First-principles data

crystal; space group; theory; result
BeMnGa₄Se₈; P4̄; r2SCAN; E(VB) − E(VB−1) in the spin channel of the valence-band maximum 0.00 eV
Pu2OBr3; C2/m; r2SCAN+rVV10; E(VB) − E(VB−1) in the spin channel of the valence-band maximum 0.18 eV
Na2Ni3(PO4)2(OH)2; C2/m; r2SCAN+U; E(VB) − E(VB−1) in the spin channel of the valence-band maximum 0.04 eV
C₁₂H₁₂CuN₂O₈; P1̄; r2SCAN+rVV10; "E(VB) − E(VB−1) in the spin channel of the valence-band maximum 0.80 eV; energy distance to the opposite-spin VBM 0.34 eV"
Rb₂HgNp₃O₁₂; C2/m; r2SCAN; "E(VB) − E(VB−1) in the spin channel of the valence-band maximum 0.42 eV; energy distance to the opposite-spin VBM 0.37 eV"
SrCaMn₂O₆; Cmmm; r2SCAN+U; E(VB) − E(VB−1) in the spin channel of the valence-band maximum 0.00 eV
TlNiAsBr₆; P312; r2SCAN+U+rVV10; E(VB) − E(VB−1) in the spin channel of the valence-band maximum 0.16 eV
LiCuF₃; Cc; r2SCAN; E(VB) − E(VB−1) in the spin channel of the valence-band maximum 0.04 eV
OsBr₅; P1̄; r2SCAN+rVV10; E(VB) − E(VB−1) in the spin channel of the valence-band maximum 0.00 eV
Li₂FeV(PO₄)₂F₂; P1̄; r2SCAN+U; E(VB) − E(VB−1) in the spin channel of the valence-band maximum 0.26 eV
Ag2FeGaO4; P-3m1; r2SCAN+U; E(VB) − E(VB−1) in the spin channel of the valence-band maximum 0.00 eV
RbMgUBr6; P-31c; r2SCAN+U; "E(VB) − E(VB−1) in the spin channel of the valence-band maximum 0.00 eV; energy distance to the opposite-spin VBM 2.46 eV"